Within r2SCAN on HSE06 geometries, silicon at the hafnium position next to titanium at the hafnium position (Si_Hf–Ti_Hf) in baddeleyite-type HfO2 (charge -1, spin 1/2, about C1 symmetry, nucleus: O with 1 Ti at 2.07 Å and 3 Hf at 2.17 to 2.26 Å, 2.07 Å from the atom with the most spin) (remark: in a test radical the isotropic part was over 25% off the all-electron value) is found to have an isotropic hyperfine interaction with the oxygen-17 nucleus of 1.56 MHz and a ¹⁷O anisotropic HFCC A_aniso (A∥ = A_iso + 2A_aniso) of -1.43 MHz.
Ca on Al's site next to interstitial Cu in α-Al2O3 (R-3c) (charge +1, spin 1/2, about C1 symmetry, nucleus: O with 4 Al at 1.89 to 2.09 Å and 1 Cu at 2.03 Å, 2.03 Å from the atom with the most spin) was studied in PBEsol on HSE06 geometries, where its isotropic hyperfine interaction with the oxygen-17 nucleus equals -9.74 MHz, its ¹⁷O anisotropic HFCC A_aniso (A∥ = A_iso + 2A_aniso) equals -7.66 MHz, its e²qQ/h for ¹⁷O equals 2.27 MHz and its site spin magnetisation (Voronoi-cell integration) equals 0.039 electrons.